SevenNet-l3i5 (machine-learned potential) run on hexagonal La3O [#182] finished: lowest Γ-point phonon frequency excluding acoustic modes (imaginary reported as negative) = 10.22 cm^-1
SevenNet-0 (machine-learned potential) run on rhombohedral LaInTeSe [#160] finished: lowest Γ-point phonon frequency excluding acoustic modes (imaginary reported as negative) = 31.39 cm^-1